Task: estimate the r²SCAN+rVV10 result for the reaction Ge-S + H2O → Ge-OH + H-S of one molecule with one Ge-S bond in GeS2 glass (at the saddle point for breaking one 2.15 Å bond between the attacked Ge (bonded to 3 S) and the leaving S (bonded to 2 Ge, bond angle 105°), selected for its low transition state) (remark: a learned potential made the glass; the attacked bond doesn't fully break).
Answer: Bader charge of the attacked Ge 1.60 e, Bader charge of the leaving S -0.60 e, Bader charge of the molecule's O -1.22 e and Bader charge of the transferred H 0.40 e